Simulation summary

r²SCAN+U predicts that Rb4Ti3F13 (I-4) has a volume per atom of 17 Å³ per atom. r²SCAN+rVV10 predicts that cubic Cs2LaReO6 (Fm-3m) has a density ρ of 7.00 g/cm^3 and an atomization energy per atom of 5.52 eV per atom. r2SCAN predicts that orthorhombic HfWIr2Si2 (Pmn21) has a volume per atom of 15 Å³ per atom. HSE06+D3 gives Ba3Hf2O7 (I4/mmm) a volume per atom of 16 Å³ per atom.